{"formula": "triclinic C₇H₈Br₂", "sg": "P1̄, No. 2", "xc": "r2SCAN+rVV10", "mean Bader basin volume (C) [Å³]": 10.7, "mean Bader basin volume (H) [Å³]": 6.7, "mean Bader basin volume (Br) [Å³]": 35.2}
{"formula": "orthorhombic Sc₄Ni₁₃C₄", "sg": "Cmmm, No. 65", "xc": "r²SCAN", "mean Bader basin volume (Sc) [Å³]": 10.7, "mean Bader basin volume (Ni) [Å³]": 13.0, "mean Bader basin volume (C) [Å³]": 9.3}
{"formula": "orthorhombic MgPt₄Al₃", "sg": "Pmma, No. 51", "xc": "r²SCAN", "mean Bader basin volume (Mg) [Å³]": 4.8, "mean Bader basin volume (Pt) [Å³]": 23.9, "mean Bader basin volume (Al) [Å³]": 5.4}
{"formula": "tetragonal Y₂SnSi₂", "sg": "P4/mbm, No. 127", "xc": "r²SCAN", "mean Bader basin volume (Y) [Å³]": 16.4, "mean Bader basin volume (Sn) [Å³]": 29.1, "mean Bader basin volume (Si) [Å³]": 24.8}
{"formula": "tetragonal Au₂AgAl", "sg": "I4/mmm, No. 139", "xc": "r²SCAN", "mean Bader basin volume (Au) [Å³]": 21.7, "mean Bader basin volume (Ag) [Å³]": 15.2, "mean Bader basin volume (Al) [Å³]": 8.3}
{"formula": "orthorhombic Ba₄AuSe₃", "sg": "Pmmm, No. 47", "xc": "r2SCAN+rVV10", "mean Bader basin volume (Ba) [Å³]": 28.8, "mean Bader basin volume (Au) [Å³]": 44.4, "mean Bader basin volume (Se) [Å³]": 43.2}
{"formula": "Ba2SrPbSe4", "sg": "P2/m", "xc": "r2SCAN+rVV10", "mean Bader basin volume (Ba) [Å³]": 27.8, "mean Bader basin volume (Sr) [Å³]": 19.9, "mean Bader basin volume (Pb) [Å³]": 27.1, "mean Bader basin volume (Se) [Å³]": 39.9}
{"formula": "monoclinic Na₂Hf₂SnTe₆", "sg": "C2/m, No. 12", "xc": "r2SCAN+rVV10", "mean Bader basin volume (Na) [Å³]": 10.1, "mean Bader basin volume (Hf) [Å³]": 15.3, "mean Bader basin volume (Sn) [Å³]": 24.1, "mean Bader basin volume (Te) [Å³]": 44.9}
{"formula": "TaVCrRu", "sg": "F-43m", "xc": "r²SCAN", "mean Bader basin volume (Ta) [Å³]": 14.1, "mean Bader basin volume (V) [Å³]": 10.2, "mean Bader basin volume (Cr) [Å³]": 12.7, "mean Bader basin volume (Ru) [Å³]": 19.1}
{"formula": "cubic NaCaTlSn", "sg": "F4̄3m, No. 216", "xc": "r²SCAN", "mean Bader basin volume (Na) [Å³]": 9.7, "mean Bader basin volume (Ca) [Å³]": 15.7, "mean Bader basin volume (Tl) [Å³]": 38.0, "mean Bader basin volume (Sn) [Å³]": 47.6}
{"formula": "hexagonal SrMg₃Zn₂", "sg": "P6/mmm, No. 191", "xc": "r²SCAN", "mean Bader basin volume (Sr) [Å³]": 21.8, "mean Bader basin volume (Mg) [Å³]": 11.8, "mean Bader basin volume (Zn) [Å³]": 42.1}
{"formula": "monoclinic Sc₂W₄Zn₃C₃", "sg": "C2/c, No. 15", "xc": "r²SCAN", "mean Bader basin volume (Sc) [Å³]": 10.8, "mean Bader basin volume (W) [Å³]": 15.5, "mean Bader basin volume (Zn) [Å³]": 17.1, "mean Bader basin volume (C) [Å³]": 10.5}
{"formula": "orthorhombic Mg₁₄CoAlO₁₆", "sg": "Pmmm, No. 47", "xc": "r2SCAN+U", "mean Bader basin volume (Mg) [Å³]": 4.5, "mean Bader basin volume (Co) [Å³]": 11.0, "mean Bader basin volume (Al) [Å³]": 3.3, "mean Bader basin volume (O) [Å³]": 13.7}
{"formula": "monoclinic LiNbO₂F₂", "sg": "P2₁/c, No. 14", "xc": "r²SCAN", "mean Bader basin volume (Li) [Å³]": 3.1, "mean Bader basin volume (Nb) [Å³]": 9.0, "mean Bader basin volume (O) [Å³]": 13.8, "mean Bader basin volume (F) [Å³]": 14.0}
{"formula": "cubic ScPdAuAl", "sg": "F4̄3m, No. 216", "xc": "r²SCAN", "mean Bader basin volume (Sc) [Å³]": 10.0, "mean Bader basin volume (Pd) [Å³]": 21.6, "mean Bader basin volume (Au) [Å³]": 25.4, "mean Bader basin volume (Al) [Å³]": 9.8}
{"formula": "orthorhombic La₂CuInS₅", "sg": "Cmc2₁, No. 36", "xc": "r²SCAN", "mean Bader basin volume (La) [Å³]": 20.4, "mean Bader basin volume (Cu) [Å³]": 13.1, "mean Bader basin volume (In) [Å³]": 15.6, "mean Bader basin volume (S) [Å³]": 24.8}
{"formula": "trigonal KNiAsCl₆", "sg": "P312, No. 149", "xc": "r2SCAN+U+rVV10", "mean Bader basin volume (K) [Å³]": 21.7, "mean Bader basin volume (Ni) [Å³]": 10.2, "mean Bader basin volume (As) [Å³]": 14.0, "mean Bader basin volume (Cl) [Å³]": 30.9}
{"formula": "monoclinic RhSbTe₄", "sg": "P2/m, No. 10", "xc": "r2SCAN+rVV10", "mean Bader basin volume (Rh) [Å³]": 18.2, "mean Bader basin volume (Sb) [Å³]": 24.7, "mean Bader basin volume (Te) [Å³]": 30.2}
{"formula": "trigonal AcTc₂O₈I", "sg": "P3̄m1, No. 164", "xc": "r²SCAN", "mean Bader basin volume (Ac) [Å³]": 23.0, "mean Bader basin volume (Tc) [Å³]": 11.5, "mean Bader basin volume (O) [Å³]": 18.9, "mean Bader basin volume (I) [Å³]": 54.1}
{"formula": "triclinic C₅H₁₈B₉N", "sg": "P1̄, No. 2", "xc": "r2SCAN+rVV10", "mean Bader basin volume (C) [Å³]": 10.8, "mean Bader basin volume (H) [Å³]": 8.9, "mean Bader basin volume (B) [Å³]": 5.8, "mean Bader basin volume (N) [Å³]": 12.1}
{"formula": "rhombohedral Mg₃Ga₂S₆", "sg": "R3, No. 146", "xc": "r²SCAN", "mean Bader basin volume (Mg) [Å³]": 6.3, "mean Bader basin volume (Ga) [Å³]": 12.7, "mean Bader basin volume (S) [Å³]": 35.0}
{"formula": "Ce2Fe12P7", "sg": "P-6", "xc": "r²SCAN", "mean Bader basin volume (Ce) [Å³]": 17.0, "mean Bader basin volume (Fe) [Å³]": 10.5, "mean Bader basin volume (P) [Å³]": 14.6}
{"formula": "monoclinic Sr₂BiInO₆", "sg": "P2₁/c, No. 14", "xc": "r²SCAN", "mean Bader basin volume (Sr) [Å³]": 16.4, "mean Bader basin volume (Bi) [Å³]": 12.3, "mean Bader basin volume (In) [Å³]": 11.4, "mean Bader basin volume (O) [Å³]": 14.3}
{"formula": "tetragonal SrCa₄Au₅", "sg": "P4/mmm, No. 123", "xc": "r²SCAN", "mean Bader basin volume (Sr) [Å³]": 19.1, "mean Bader basin volume (Ca) [Å³]": 13.8, "mean Bader basin volume (Au) [Å³]": 33.6}